Simulation summary

Task: estimate the DFT-r2SCAN result for ordered HfPdAuIn0.5Al0.5 (P-4m2) (remark: metallic, and in good metals electrons carry most of the heat).
Answer: Pugh's ductility index (B/G) 5.47, speed of longitudinal sound waves 3.87 km/s, shear wave velocity 1.48 km/s, average sound velocity 1.68 km/s, Debye temperature (Θ_D) 192 K and κ_L,min 0.56 W/m-K

Q: What does DFT-r2SCAN give for Cd2P2O7 (P-1)?
A: The Pugh's ductility index (B/G) is 2.02, the speed of longitudinal sound waves is 4.87 km/s, the shear wave velocity is 2.66 km/s, the average sound velocity is 2.97 km/s, the Debye temperature (Θ_D) is 384 K and the κ_L,min is 1.1 W/m-K.

Task: estimate the DFT-r2SCAN result for Cs3PuO4(OH)2·H2O (P21/c).
Answer: Pugh's ductility index (B/G) 2.79, speed of longitudinal sound waves 2.72 km/s, shear wave velocity 1.34 km/s, average sound velocity 1.50 km/s, Debye temperature (Θ_D) 176 K and κ_L,min 0.46 W/m-K

Q: What does DFT-r2SCAN give for TiTaSb (I4/mmm) (remark: metallic, and in good metals electrons carry most of the heat)?
A: The Pugh's ductility index (B/G) is 2.72, the speed of longitudinal sound waves is 4.24 km/s, the shear wave velocity is 2.10 km/s, the average sound velocity is 2.36 km/s, the Debye temperature (Θ_D) is 261 K and the κ_L,min is 0.65 W/m-K.

Task: estimate the DFT-r2SCAN result for Na2P2S6 (P21/m).
Answer: Pugh's ductility index (B/G) 2.39, speed of longitudinal sound waves 3.13 km/s, shear wave velocity 1.62 km/s, average sound velocity 1.81 km/s, Debye temperature (Θ_D) 187 K and κ_L,min 0.42 W/m-K

Task: estimate the DFT-r2SCAN result for CuTiO3 (P-1).
Answer: Pugh's ductility index (B/G) 2.02, speed of longitudinal sound waves 6.53 km/s, shear wave velocity 3.56 km/s, average sound velocity 3.97 km/s, Debye temperature (Θ_D) 540 K and κ_L,min 1.6 W/m-K

Task: estimate the r2SCAN+rVV10 result for Pd(O2)F2 (P-1).
Answer: Pugh's ductility index (B/G) 1.88, speed of longitudinal sound waves 3.71 km/s, shear wave velocity 2.07 km/s, average sound velocity 2.30 km/s, Debye temperature (Θ_D) 297 K and κ_L,min 0.82 W/m-K

Task: estimate the DFT-r2SCAN result for NdBO3 (Pnma).
Answer: Pugh's ductility index (B/G) 2.12, speed of longitudinal sound waves 5.92 km/s, shear wave velocity 3.18 km/s, average sound velocity 3.56 km/s, Debye temperature (Θ_D) 466 K and κ_L,min 1.3 W/m-K